First-principles data

formula  system  theory  remark  result
V_O + 2 H near the amorphous SiO2/amorphous InGaZnO4 interface, model 2  in the amorphous InGaZnO4, 0.5 Å away from interface 1  HSE06  one site in one model; the glass itself may hold the carrier; the passivant doesn't stay bonded at the defect; a nearby site is lower; a lower state of another sort isn't counted; includes a wider rearrangement of the stack; an unsure charge correction; this method missed its lab check  +4/+2 trap level above the valence band edge of amorphous InGaZnO4 2.13 eV
complex of one oxygen vacancy and 2 hydrogen atoms near the a-Al2O3/a-InGaZnO4 interface  in the amorphous Al2O3, 0.4 Å away from interface 2  r²SCAN  one site in one model; one charge is only metastable; the same calculation in HSE06 missed its lab check  +2/0 trap level above the valence band edge of amorphous InGaZnO4 2.70 eV